First-principles data

Compound; Case; Functional; Remark; Quadrupole coupling eQVzz/h of ¹⁷O [MHz]; Net spin on the atom (in its Voronoi cell) [electrons]
monoclinic HfO2; complex of tin substituting for hafnium and interstitial oxygen, charge -1, spin 1/2, about C1 symmetry, nucleus: O with 3 Hf at 2.04 to 2.10 Å, 4.45 Å from the atom with the most spin; r2SCAN on HSE06 geometries; this charge is never the stable one; -0.67; 0.021